Calculated properties

- wurtzite GaN (P63mc), In on Ga's site next to a vacancy of Ga, charge -1, spin 1, about Cs symmetry, nucleus: N with 3 Ga at 1.92 to 1.93 Å, with the most spin, mean of 2 alike: HSE06 principal ¹⁴N hyperfine value (smallest in size) -0.04 MHz, principal ¹⁴N hyperfine value (middle in size) 0.12 MHz, principal ¹⁴N hyperfine value (largest in size) 57.2 MHz, core-polarization part of the isotropic ¹⁴N hyperfine coupling -19.4 MHz
- Si2N2O (Cmc21), Cr on Si's site, charge 0, spin 1, about C1 symmetry, nucleus: N with 2 Si at 1.71 Å and 1 Cr at 1.83 Å, 1.83 Å from the atom with the most spin: HSE06 principal ¹⁴N hyperfine value (smallest in size) -3.19 MHz, principal ¹⁴N hyperfine value (middle in size) -4.74 MHz, principal ¹⁴N hyperfine value (largest in size) -6.83 MHz, core-polarization part of the isotropic ¹⁴N hyperfine coupling -0.04 MHz
- beta-Si3N4 (P63/m), Sc on Si's site, charge 0, spin 1/2, about Cs symmetry, nucleus: N with 3 Si at 1.75 to 1.77 Å, 2.83 Å from the atom with the most spin, mean of 2 alike: HSE06 principal ¹⁴N hyperfine value (smallest in size) 1.59 MHz, principal ¹⁴N hyperfine value (middle in size) 1.60 MHz, principal ¹⁴N hyperfine value (largest in size) 19.7 MHz, core-polarization part of the isotropic ¹⁴N hyperfine coupling -5.89 MHz
- BN (F-43m), Co incorporated on the B sublattice, charge +1, spin 1/2, about Cs symmetry, nucleus: N with 3 B at 1.56 to 1.57 Å and 1 Co at 1.75 Å, 1.75 Å from the atom with the most spin, mean of 2 alike: HSE06 principal ¹⁴N hyperfine value (smallest in size) -1.16 MHz, principal ¹⁴N hyperfine value (middle in size) 2.24 MHz, principal ¹⁴N hyperfine value (largest in size) -10.6 MHz, core-polarization part of the isotropic ¹⁴N hyperfine coupling 3.01 MHz
- 2H-AlN, Co incorporated on the Al sublattice, charge -2, spin 1, about C1 symmetry, nucleus: N with 4 Al at 1.88 to 1.90 Å, 3.14 Å from the atom with the most spin: HSE06 principal ¹⁴N hyperfine value (smallest in size) 1.62 MHz, principal ¹⁴N hyperfine value (middle in size) 1.63 MHz, principal ¹⁴N hyperfine value (largest in size) 2.79 MHz, core-polarization part of the isotropic ¹⁴N hyperfine coupling -0.19 MHz